Computed values

Compound & Space group & Functional & Result & lab value \\
\hline
LuZn2Al2 & Cmmm & r2SCAN meta-GGA & formation energy -0.31 eV/atom & - \\
Cr2SiO4 & Fddd, #70 & DFT (PBE) & computed least direct gap 1.78 eV & - \\
K2NaVO4 & P2_1/m, #11 & r2SCAN meta-GGA & formation energy -2.38 eV/atom & - \\
Cr3C2 & Cmcm & DFT (PBE) & formation energy -0.09 eV/atom & Cr3C2 (orthorhombic, Pnma): formation enthalpy -87.8 kJ/mol, or -0.182 eV/atom (298 K) \\
Y5Pt2Bi & I4/mcm, #140 & r2SCAN meta-GGA & computed band gap 0.00 eV & - \\
Li2TiO3 & Fddd & r2SCAN meta-GGA & computed band gap 3.46 eV & - \\
TiCu4Zn & F-43m, #216 & r2SCAN meta-GGA & volume 12.8 Å³/atom & - \\
Rb3ZnCl5 & Fm-3m, #225 & r2SCAN+rVV10 & shear modulus 7 GPa; Young's modulus 17 GPa & - \\
Dy3TiBi5 & Pbcm, #57 & r2SCAN+rVV10 & shear modulus 24 GPa; Young's modulus 64 GPa & - \\
FeB-type ThSi & - & r2SCAN meta-GGA & density 8.85 g/cm³; energy above competing phases -50 meV/atom; cohesive energy 6.02 eV/atom; states at Fermi level 0.55 per eV per atom & density 9.08 g/cm³ (FeB type, x-ray) \\
TaW2As & P4/nmm, #129 & r2SCAN+rVV10 & formation energy -0.21 eV/atom & - \\
Zr3Te3SeS & R-3m, #166 & r2SCAN+rVV10 & formation energy -1.33 eV/atom & - \\